Computed values

When rubidium mercury indium fluoride (RbHgInF6) (P312) is calculated with SevenNet-l3i5 (machine-learned potential), the formation enthalpy is -2.30 eV atom⁻¹. We ran RPA@r2SCAN on intermetallic MoAl (Pm-3m) and found that its formation enthalpy is 0.09 eV atom⁻¹. We ran LAK on zircon-type AsO4Sc (I41/amd) (remark: doubtful: it includes the strain energy of another functional's geometry) and found that its formation enthalpy is -2.56 eV atom⁻¹. When PtS3SeW (P3m1) is calculated with rVV10, the formation enthalpy is -0.41 eV atom⁻¹. We ran r2SCAN on CaInO2Br (C2/m) and found that its formation enthalpy is -2.31 eV atom⁻¹. When C2Cl4S2 (P21/c) is calculated with PET-MAD-S 1.6+D3(BJ) (machine-learned potential), the formation enthalpy is -0.06 eV atom⁻¹. When intermetallic CoCu5 (Cmmm) is calculated with vdW-DF2, the formation enthalpy is 0.10 eV atom⁻¹. We ran PBEsol on CaLaRhNi (Amm2) and found that its formation enthalpy is -0.37 eV atom⁻¹. We ran RPA@r2SCAN on lanthanum platinum phosphide (LaPtP) (P-6m2) and found that its formation enthalpy is -1.41 eV atom⁻¹. We ran PBEsol on HfSnO (P3m1) and found that its formation enthalpy is -1.57 eV atom⁻¹. We ran PET-OMAD-S (machine-learned potential) on AlAs4In4P (Imm2) and found that its formation enthalpy is -0.24 eV atom⁻¹. When MgSe3TeZn3 (P3m1) is calculated with PBEsol, the formation enthalpy is -0.71 eV atom⁻¹.